crystal	system	method	remark	core-level Si 2p3/2 binding energy (from the vacuum level of the adsorbate-free surface, calibrated to one measured line) [eV]	core-level Si 2p3/2 binding-energy shift (relative to the substrate's own line) [eV]
clean (100) surface of silicon with p(2×2) ordering of buckled dimers	surface Si atom (bonded to 3 Si, and to S of the adsorbate; 0.4 Å below the adsorbate-free surface's top heavy atom; one of 2 alike) beside intact adsorbed SF4, coverage 0.85 per nm²	HSE06 ΔSCF on r²SCAN+rVV10 geometries	its lab check passed, but had no case like this; at best metastable, as a reacted form is lower	104.33	0.04
amorphous SiO2 bearing 4.1 OH groups per square nanometer	Si atom (in a molecule with no bond to the surface; bonded to 3 O and C) of intact adsorbed (3-aminopropyl)triethoxysilane, coverage 0.69 per nm²	HSE06 ΔSCF on r²SCAN+rVV10 geometries	its lab check passed, but had no case like this; one small patch, and a learned potential made the glass; the surface is metastable, as it has a lower form	107.65	-1.26